Computed values

| Formula | Case | Theory | Remark | ⁹⁹Tc nuclear quadrupole coupling constant (NQCC), eQV_zz/h [MHz] | Quadrupolar asymmetry parameter η_Q |
|---|---|---|---|---|---|
| m-hafnium(IV) oxide | Tc replacing Hf, charge -1, spin 1, about C1 symmetry, nucleus: Tc with 6 O at 2.00 to 2.23 Å, part of the defect and with the most spin | HSE | not checked against measurements | -56.4 | 0.43 |